Calculated properties

Formula & Symmetry & Method & Result \\
\hline
MnTiAs & P-62m & DFT-r2SCAN & interband ε2 (0.5 eV) 51; interband ε2 (0.75 eV) 38; interband ε2 (1 eV) 33; interband ε2 (1.25 eV) 33; interband ε2 (1.5 eV) 26; interband ε2 (2 eV) 20 \\
Ta3VCr8 & P3m1 & DFT-r2SCAN & interband ε2 (3 eV) 26; interband ε2 (5 eV) 12 \\
Rh$_{4}$CaB$_{4}$ & P4$_{2}$/n & DFT-r2SCAN & interband ε2 (3 eV) 14; interband ε2 (5 eV) 8.0 \\
Ba2ZnGe3 & Fmmm & DFT-r2SCAN & interband ε2 (3 eV) 11; interband ε2 (5 eV) 6.7 \\
Th$_{3}$LaN$_{4}$ & Cmmm & DFT-r2SCAN & interband ε2 (0.5 eV) 46; interband ε2 (0.75 eV) 9.7; interband ε2 (1 eV) 3.2; interband ε2 (1.25 eV) 1.4; interband ε2 (1.5 eV) 0.72; interband ε2 (2 eV) 1.3 \\
Ru$_{3}$Sc$_{3}$SiAs$_{2}$ & P-62m & DFT-r2SCAN & interband ε2 (0.5 eV) 8.8; interband ε2 (0.75 eV) 7.5; interband ε2 (1 eV) 6.0; interband ε2 (1.25 eV) 8.5; interband ε2 (1.5 eV) 16; interband ε2 (2 eV) 23 \\
Zn$_{6}$NbSc & P4/mmm & DFT-r2SCAN & interband ε2 (3 eV) 12; interband ε2 (5 eV) 15 \\
LaYTe6 & Amm2 & r²SCAN+rVV10 & interband ε2 (0.5 eV) 34; interband ε2 (0.75 eV) 30; interband ε2 (1 eV) 11; interband ε2 (1.25 eV) 5.5; interband ε2 (1.5 eV) 3.5; interband ε2 (2 eV) 2.4 \\